Calculations on the fluorine-fluorine pair (F(O)–F(i)) in cubic indium(III) oxide (charge state 0) with DFT (r2SCAN) (remark: such values missed their lab check, which had only other elements) yield an initial-state ΔBE(In 3d) vs. defect-free crystal (single atom at r = 1.8 Å from defect center) of 0.04 eV, an initial-state ΔBE(In 3d) vs. defect-free crystal (single atom at r = 2.3 Å from defect center) of 0.04 eV, an initial-state ΔBE(In 3d) vs. defect-free crystal (single atom at r = 2.7 Å from defect center) of 0.24 eV, an initial-state ΔBE(In 3d) vs. defect-free crystal (single atom at r = 3.0 Å from defect center) of 0.16 eV, an initial-state ΔBE(In 3d) vs. defect-free crystal (single atom at r = 3.5 Å from defect center) of -0.04 eV and an initial-state ΔBE(In 3d) vs. defect-free crystal (single atom at r = 5.3 Å from defect center) of -0.20 eV.
With DFT (r2SCAN), we obtain for the nitrogen-silicon pair (N(O)–Si(Ga)) in InGaZnO4 (IGZO) in P2/m, No. 10 (row-type Ga/Zn order, net charge +2, at the O position 1.90 Å from 2 Ga and between 1.99 and 2.34 Å from 2 Zn) (remark: such values missed their lab check, which had only other elements) an initial-state ΔBE(In 3d) vs. defect-free crystal (single atom at r = 4.1 Å from defect center) of 0.93 eV.
Calculations on zinc substituting for gallium (Zn(Ga)) in CuAu-I ordered InGaAs2 in P-4m2, No. 115 (ordered model with indium and gallium on alternate (001) planes (actual alloy mostly disordered), defect charge -1) with DFT (r2SCAN) (remark: such values missed their lab check, which had only other elements; one k-point can split like atoms by about 0.3 eV) yield an initial-state In 3d BE shift vs. the perfect crystal (avg. of 6 atoms, 4.1 Å from defect center) of -0.26 eV, an initial-state Ga 2p BE shift vs. the perfect crystal (avg. of 3 atoms, 4.1 Å from defect center) of -0.28 eV, an initial-state ΔBE(Ga 2p) vs. defect-free crystal (single atom at r = 4.2 Å from defect center) of -0.28 eV and an initial-state ΔBE(In 3d) vs. defect-free crystal (single atom at r = 4.2 Å from defect center) of -0.26 eV.
Calculations on interstitial P in zinc-blende InP in F-43m (charge +1) with DFT (r2SCAN) (remark: such values missed their lab check, which had only other elements; one k-point can split like atoms by about 0.3 eV) yield an initial-state ΔBE(In 3d) vs. defect-free crystal (single atom at r = 1.2 Å from defect center) of 0.46 eV, an initial-state ΔBE(P 2p) vs. defect-free crystal (single atom at r = 1.3 Å from defect center) of 0.72 eV, an initial-state P 2p BE shift vs. the perfect crystal (avg. of 2 atoms, 2.6 Å from defect center) of 0.75 eV, an initial-state ΔBE(P 2p) vs. defect-free crystal (single atom at r = 2.9 Å from defect center) of 0.19 eV, an initial-state ΔBE(P 2p) vs. defect-free crystal (single atom at r = 3.2 Å from defect center) of 0.46 eV and an initial-state ΔBE(In 3d) vs. defect-free crystal (single atom at r = 3.8 Å from defect center) of 0.34 eV.